DFT results

- F-doped silicon oxide (SiOF) with 7 at.% F (amorphous Si₃₆F₈O₆₈ model), reaction Si-O + HCl → Si-Cl + H-O of one molecule with one Si-O bond, at one 1.63 Å bond picked for a low transition state, with the attacked Si bonded to 4 O, and the leaving O to 2 Si at an angle of 132° to the bond, with the molecule beside it, before it reacts: r²SCAN+rVV10 (remark: the glass is a bond-switching model) Si–O distance (attacked atom to leaving atom) 1.63 Å, Si–Cl distance (attacked atom to the molecule's Cl) 3.56 Å, internuclear distance r from the transferred H to the Cl of the attacking molecule 1.29 Å, separation between the departing oxygen and the hydrogen being transferred 2.94 Å
- OH-terminated SiO₂(101) (α-cristobalite, single silanols, 4.9 OH nm⁻²), etch step (*O)SiF3 + CH3F(g) → *OCH3 + SiF4(g) (CH3F breaking the last Si-O back bond; once the site has reacted with 2 HF), 1.63 nm² cell: rev-vdW-DF2//r²SCAN+rVV10 (remark: not checked against measurements) E_ads of the reactant (negative if bound) -0.34 eV, ΔE_rxn with reactants and products at infinite separation -0.25 eV, adsorbed product complex energy with respect to the isolated reactants -0.26 eV, desorption energy E_des of the volatile product 0.01 eV
- amorphous-phase Al₂SiO₅, one N2 molecule: r²SCAN+rVV10 (remark: not checked against measurements; a learned potential made the glass; in some cells a lower path may be missing, or the top is approximate, as no saddle converged) median permeation activation energy E_P (5 cells, maximum along the most favorable pathway through the glass, measured from the free gas) 2.91 eV, zero-point-corrected permeation barrier (maximum along the most favorable pathway through the glass, referenced to the isolated gas-phase species, median of 5 simulation cells) 2.98 eV
- bare (111) face of copper, reaction CH3S* + H2O → MeSH + OH* at a full inhibitor layer of methanethiol (bound by MeSH → CH3S* + ½ H2; 6.1 per nm²), 1.48 nm² cell: rev-vdW-DF2//r²SCAN+rVV10 (remark: r2SCAN+rVV10 missed its lab check on layers' densities and losses) reaction energy before product desorption, relative to the separated reactants 0.72 eV, reaction energy between isolated reactants and isolated products 1.04 eV, energy required to desorb the gaseous product 0.32 eV
- Ta-site Y in amorphous Ta₂N, mean over sites: RPBE on r²SCAN geometries (remark: not checked against measurements; a learned potential made the glass) E_sub with μ_Y and μ_Ta set to the bulk elements 0.26 eV
- cluster of 3 Ag atoms on pristine, unpassivated wurtzite ZnO(101̄0), lowest flat-lying form: r²SCAN+rVV10 r_min(Ag-Ag) within the cluster 2.69 Å, shortest adsorbate–O(surface) distance 2.30 Å, Bader charge transfer from the cluster to the support (positive when the cluster loses electrons) 0.42 e, Hirshfeld-partitioned net spin moment on the supported cluster 0.5 μ_B, adhesion energy relative to the free cluster frozen in its supported geometry (positive = bound) 3.42 eV
- chlorine–gold neutral-atom pair in isolation, lowest electronic state found, relative to the separate atoms: scalar-relativistic ωB97M-V (remark: not checked against measurements) interatomic potential at 1.3 Å 34.19 eV, interatomic potential at 1.4 Å 20.70 eV, interatomic potential at 1.5 Å 11.82 eV, interatomic potential at 1.6 Å 5.996 eV, interatomic potential at 1.8 Å -0.150 eV, interatomic potential at 2 Å -2.428 eV
- the reaction TiCpCl2* → TiCl2* + (Cp)* on Al-terminated Al3Ti(110): RPBE//rev-vdW-DF2 (remark: this method puts whole depositions too far uphill) ΔE_r (each adsorbed species calculated separately) 0.69 eV
- indium gallium oxide (amorphous, 1 In per 2 Ga), H atom (neighbours Ga at 1.58 Å (which has 3 O); nearest O at 2.69 and 2.75 Å) at an O vacancy holding one H (charge 0; as H on metal; the missing O was bonded to 2 Ga; nearest metals Ga at 1.6 Å, Ga at 1.9 Å, Ga at 2.6 Å, In at 3.2 Å and Ga at 3.5 Å): HSE06 on r²SCAN geometries (remark: a learned potential made the glass; it may ionize in a larger cell; this form is never the stable one in HSE06) N_s↑ − N_s↓ in the atom's PAW sphere 0.039 electrons
- amorphous In-Zn oxide (In:Zn = 5:1), O atom (of a hydroxyl; neighbours In at 2.10 Å (which has 5 O), In at 2.23 Å (5 O), In at 2.30 Å (5 O); H at 0.974 Å; 0.97 Å from the defect) at interstitial H (charge -1; as a hydroxyl; nearest metals In at 2.4 Å, In at 2.7 Å, In at 2.7 Å, In at 2.7 Å and In at 2.8 Å): r²SCAN ΔSCF (remark: a learned potential made the glass; it may ionize in a larger cell; metals trap two of the electrons, and in HSE06 such forms are almost never as stable as charge +1; without the cell's charged background, about 0.2 eV higher per unit of positive charge) O 1s binding energy relative to the average for oxygen in the defect-free film 1.37 eV
- delta-Pd₂Al₃ (P3̄m1, #164), averaged over orientations, single crystal with fully diffuse surfaces: r²SCAN + spin-orbit coupling + a Boltzmann size-effect model (remark: not checked against measurements; its bulk resistivity comes from a calculation that missed its lab check) square-wire resistivity at 295 K and 5 nm linewidth 37.3 μΩ·cm, square-wire resistivity at 295 K and 10 nm linewidth 22.0 μΩ·cm, square-wire resistivity at 295 K and 20 nm linewidth 14.2 μΩ·cm, square-wire resistivity at 295 K and 50 nm linewidth 9.41 μΩ·cm
- ZnO (P63mc) with Sb on 2.78% of the Zn sites (1.2×10²¹ cm⁻³), periodic array of neutral dopants, at the undoped r2SCAN lattice, a competing form, site symmetry 1: DFT (r2SCAN) (remark: not checked against measurements) energy with respect to the energetically favoured geometry of site symmetry 3m 0.01 eV, average Sb nearest-neighbor distance 2.116 Å, minimum nearest-neighbor bond length d_min of Sb 2.047 Å, max. Sb NN distance 2.177 Å, magnitude of the Sb off-centring from the lattice site 0.31 Å
- Ru(101̄5) with adsorbed CH₂CHCCH₂O: rev-vdW-DF2 (remark: this method missed its lab check) formation energy referenced to gas-phase CH₄, H₂O and H₂ 2.65 eV
- amorphous Si3N4 with 4.3 NH2 and 4.3 NH per nm², (ethylcyclopentadienyl)(pyrrolyl)ruthenium adsorbed on a full inhibitor layer of acetic acid (bound by AcOH + NH2* → C2H3O2* + NH3; 4.3 per nm²), less one molecule per cell,, 1.16 nm² cell: transition-state theory on HSE06-D3(BJ)//r²SCAN+rVV10 (remark: not checked against measurements; one patch of a glass that a learned potential made; the slab has a lower form; with estimated vibrations) Arrhenius activation energy E_a,des for desorption of the intact molecule, T = 250 °C 0.95 eV, log10 of the rate constant for non-dissociative desorption in s⁻¹ at 150 °C 6.6, log10 of the rate constant for non-dissociative desorption in s⁻¹ at 250 °C 8.8, log10 of the rate constant for non-dissociative desorption in s⁻¹ at 350 °C 10.2
- gas-phase reaction Nb(NMe2)5 + HF → NbF(NMe2)4 + HNMe2: ωB97M-V//PBE0-D3(BJ) (remark: not checked against measurements) enthalpy of reaction at 298 K -111.1 kJ mol⁻¹, reaction Gibbs free energy at 298 K and 1 bar -127 kJ mol⁻¹, reaction Gibbs free energy at 500 K and 1 bar -135 kJ mol⁻¹, reaction Gibbs free energy at 700 K and 1 bar -143 kJ mol⁻¹
- BaPt2Ga2 (P21/c), r2SCAN structure, axes b < c < a: HSE06 + Boltzmann transport with a constant mean free path (remark: not checked against measurements) Δρ_⊥/ρ_0 (orbital, averaged over three axes, Bλ = 100 T·nm) 2.9 %, Δρ_⊥/ρ_0 (orbital, averaged over three axes, Bλ = 1000 T·nm) 75 %, longitudinal orbital MR (three-axis average, field × mean free path = 100 T nm) 1.4 %, longitudinal orbital MR (three-axis average, field × mean free path = 1000 T nm) 25 %
- Co(0001) with 1.2 Cl/nm² on the terrace, etch step *Co + *Cl → CoCl(g) (the Co is an adatom, and takes Cl from the terrace), 0.84 nm² cell: rev-vdW-DF2//r²SCAN+rVV10 (remark: not checked against measurements) E_a 0.39 eV, barrier for the reverse step, starting from the adsorbed products 0.14 eV
- the gas-phase dissociative electron attachment e⁻ + V(NH2)2 → V(NH2)⁻ + NH2: PBE0-D3(BJ)//ωB97X-D3(BJ) (remark: not checked against measurements) thermodynamic energy threshold E_thr at 0 K 3.15 eV
- clean Si(001)-2×1, calculated in a cell of four dimers, reaction GeH4(g) → GeH3* + H* (dissociative adsorption) at the two atoms of one dimer (bare Si and bare Si), 1.18 nm² cell: transition-state theory on HSE06-D3(BJ)//r²SCAN+rVV10 (remark: r2SCAN+rVV10 missed its lab check on barriers) common logarithm of the rate constant in s⁻¹ for the adsorbed reactant to cross the barrier at 800 °C 10.5, common logarithm of the rate constant in s⁻¹ for the adsorbed reactant to cross the barrier at 1000 °C 10.8
- dissociative electron capture by gaseous RhCl(CO)₂ to give Rh(CO)₂ + Cl⁻: ωB97M-V//ωB97X-D3(BJ) (remark: not checked against measurements) thermodynamic energy threshold E_thr at 0 K 0.09 eV
- HfO₂(1̄11) (monoclinic, hydroxylated, terminal OH 2.3/nm², bridging OH 2.3/nm²), band of the C-N stretch of NH bonded to C and Hf (mixed with the bend of CH bonded to two C; one mode per cell) at the reacting site after the step OH* + aniline → NHPh* + H2O, 1.3 nm² cell: DFT-PBEsol (remark: such values missed their lab check in r2SCAN+rVV10; the product may have lower forms) harmonic frequency ω 1263 cm^-1
- hexagonal gallium nitride, defect pair of the N self-interstitial and the N self-interstitial, charge +1, spin 1/2, about C1 symmetry, nucleus: Ga with 4 N at 1.91 to 1.96 Å, 2.45 Å from the atom with the most spin: hybrid DFT (HSE06) (remark: the isotropic part lacks core polarization) isotropic hyperfine parameter a(⁶⁹Ga) 34.6 MHz, ⁶⁹Ga anisotropic hyperfine parameter b (A∥ = a + 2b) 2.92 MHz
- dissociation of adsorbed Mo(cyclo[C(CH₂CH₂)CHCHCHCH]) into Mo* and cyclo[C(CH₂CH₂)CHCHCHCH]* on Mo(110): rev-vdW-DF2 (remark: the barrier may be far too high, as the path may not begin at the reactant's lowest pose; DFT didn't follow the whole path) d(Mo–C) at the transition state for the bond being cleaved 2.34 Å, abs(ν_imag) at the TS, rigid slab 23 cm^-1, net Bader charge of the adsorbate at the transition state -0.76 e, ZPE(TS) − ZPE(reactant state) 0.07 eV
- clean TiN (100) facet, WF6 adsorbed on a full inhibitor layer of aniline (bound by aniline → C6H6N* + ½ H2; 4.5 per nm²), less one molecule per cell,, 1.78 nm² cell, gas at 10 Pa: transition-state theory on r²SCAN+rVV10 (remark: not checked against measurements; it binds more strongly between the inhibitors; the adsorbed precursor is ionized, so this holds only at about one per cell; with estimated vibrations) log10 θ_eq of the intact molecule at 400 °C, neglecting reactions -7.0